bare Si(100), with buckled dimers (p(2×2)), O atom (in C4H10AlO; bonded to C and Al, and to Si of the surface) of reacted AlMe2(OiPr) (split into C4H10AlO (on Si) and CH3 (on Si)), coverage 0.85 per nm² by HSE06 ΔSCF on r2SCAN+rVV10 geometries (remark: its lab check passed, but had no case like this; other products may be lower) -> O 1s XPS binding energy referred to the vacuum level of the surface before adsorption and calibrated to a single measured peak 538.14 eV
Cl atom loss from gaseous GeHF2Cl to form GeHF2 by r2SCAN-D4//ωB97X-D3(BJ) (remark: not checked against measurements) -> bond dissociation energy (BDE) at 0 K 4.05 eV
bare W(110), reaction Hf(NEtMe)4 → C12H31HfN4* + H* (by C-H scission; Hf(NEtMe)4 = tetrakis(ethylmethylamido)hafnium) at a full inhibitor layer of butanethiol (bound by BuSH → C4H9* + S* + ½ H2; 2.7 per nm²), less one molecule per cell,, 1.48 nm² cell, gas at 10 Pa by transition-state theory on optB88-vdW//r2SCAN+rVV10 (remark: not checked against measurements; with estimated vibrations) -> Arrhenius activation energy at 250 °C, relative to the adsorbed state 0.29 eV, lg(k/s⁻¹) for the reaction starting from the adsorbed state, 250 °C 6.6, log10 of the fraction of impinging molecules that react at 250 °C -1.4
aqueous reaction HOOCCOOH + Ga(OH)2(OGa(OH)2(H2O))(H2O) → Ga(OH)2(OC(O)(C(O)(OH)))(H2O) + Ga(OH)3(H2O), 1 M undissociated species in pure water, implicit solvent only by PBE0-D3(BJ)/SMD//B3LYP-D4 (remark: checked against only a few measurements) -> Gibbs free energy of reaction at 25 °C 15.8 kJ/mol
Cl atom loss from gaseous WF2Cl4 to form WF2Cl3 by ωB97M-V//ωB97X-D3(BJ) (remark: not checked against measurements) -> bond dissociation energy (BDE) at 0 K 2.19 eV
gas-phase reaction e + ZrF(OH)2 → OH⁺ + ZrF(OH) + 2e by B2GP-PLYP-D3(BJ)//ωB97X-D3(BJ) (remark: not checked against measurements; a ground state's spin is unsure) -> E_th (thermochemical, 0 K) 18.70 eV
gas-phase dissociation SiF4(py)⁺ (in loosely held pieces) → SiF3(py)⁺ + F, py: pyridine by ωB97M-V//ωB97X-D3(BJ) (remark: not checked against measurements) -> dissociation energy at 0 K 2.07 eV
quartz (SiO2) [P3_221], C(O)-Ge(Si) pair, charge -1, spin 1/2, about C1 symmetry, nucleus: C with 1 Si at 1.76 Å and 1 Ge at 1.82 Å, part of the defect and with the most spin by HSE06 -> A(¹³C) principal value (smallest in magnitude) -8.05 MHz, principal ¹³C hyperfine coupling constant of intermediate magnitude -9.18 MHz, largest-magnitude principal component of the carbon-13 HFC tensor 189 MHz, core contribution to A_iso(¹³C) -74.3 MHz
decomposition of surface-bound CH3CCH to surface-bound CH3C and CH on silicon-terminated C54-TiSi2(111) by harmonic transition-state theory on rev-vdW-DF2 (remark: this method missed its lab check on barriers) -> log10(k_f/s⁻¹) at 200 °C 0.3, log10(k_f/s⁻¹) at 300 °C 2.5, log10(k_f/s⁻¹) at 400 °C 4.1, log10 of the reverse reaction rate per site in s⁻¹ at unit coverages and 300 °C 5.8, base-10 logarithm of the reactive sticking coefficient at 300 °C 0.0
bond scission in a free Co(NH2)2 molecule to form Co(NH2) and NH2 by PBE0-D3(BJ)//ωB97X-D3(BJ) (remark: not checked against measurements) -> bond dissociation energy (BDE) at 0 K 3.54 eV
amorphous InGaZnO_x (In/Ga/Zn molar ratio 3/1/2), O atom (bonded to 3 In and 1 Zn; 3.32 Å from the defect) at interstitial H (charge -1; as H on metal; nearest metals In at 1.7 Å, Ga at 2.9 Å, In at 3.0 Å, In at 3.4 Å and In at 3.4 Å) by r2SCAN (remark: such values missed their lab check; a learned potential made the glass; usually not the lowest form at this charge) -> electric quadrupole coupling constant C_Q of the O-17 nucleus 2.29 MHz, EFG asymmetry parameter η 0.32
wurtzite GaN [P6_3mc], Ge(N) center, net spin moment: 2 μB for charge +3, 3 μB for charge +2 by HSE06 (remark: one charge is never the lowest (negative U); the same atoms are lower as another defect; the spin is unsure) -> mass-weighted displacement ΔQ between charge states +3 and +2 8.03 amu^½ Å, maximum ionic displacement between the +3 and +2 charge states 0.68 Å